Calculated properties

MS2 predicts that CaIn3 (Pm-3m) has a ρ_calc of 6.31 g/cm³ and a Fermi-level density of states of 0.43 per eV per atom. r2SCAN meta-GGA gives Ni2BiTe (P-6m2) a ρ_calc of 10.07 g/cm³, an E_compound − E_competing phases of 34 meV per atom, a cohesive energy per atom of 3.55 eV per atom and a Fermi-level density of states of 0.63 per eV per atom. r2SCAN meta-GGA predicts that Ge3SiO8 (Cmmm) has a ρ_calc of 5.81 g/cm³ and a cohesive energy per atom of 5.32 eV per atom. r2SCAN+rVV10 gives InClF2 (P3221) a ρ_calc of 4.60 g/cm³, an E_compound − E_competing phases of 55 meV per atom and a cohesive energy per atom of 3.73 eV per atom. r2SCAN+rVV10 gives GeSi2O6 (C2/c) a ρ_calc of 3.09 g/cm³, an E_compound − E_competing phases of 63 meV per atom and a cohesive energy per atom of 6.03 eV per atom. r2SCAN meta-GGA gives Sc5Ta2N8 (C2/m) a ρ_calc of 6.57 g/cm³, an E_compound − E_competing phases of 28 meV per atom, a cohesive energy per atom of 6.83 eV per atom and a Fermi-level density of states of 0.15 per eV per atom. r2SCAN+rVV10 gives RbLa7Sb4Te4 (R-3m) a ρ_calc of 5.95 g/cm³, an E_compound − E_competing phases of 23 meV per atom, a cohesive energy per atom of 4.89 eV per atom and a Fermi-level density of states of 0.23 per eV per atom. r2SCAN meta-GGA gives Ni4Al5 (I4/mmm) a ρ_calc of 5.61 g/cm³, a cohesive energy per atom of 4.65 eV per atom and a Fermi-level density of states of 0.351 per eV per atom.